Within HSE06-D3(BJ)//r²SCAN+rVV10, the reaction O-H* + Hf(NMe2)4 → O-Hf(NMe2)3* + HNMe2 (Hf(NMe2)4 = tetrakis(dimethylamido)hafnium) at a full inhibitor layer of 1-octanethiol (bound by OctSH + OH* → C8H17S* + H2O; 4.2 per nm²), less one molecule per cell, on OH-terminated amorphous HfO2 (6.7 OH nm⁻²) (1.19 nm² cell) (remark: not checked against measurements; an unconfirmed saddle; one patch of a glass that a learned potential made) is found to have an apparent barrier (transition state vs. separated reactants) of 1.08 eV, a barrier height measured from the adsorbed state of 1.85 eV and a shift of the transition-state energy by the inhibitor, inhibited less uninhibited surface, each at its best site of 3.14 eV.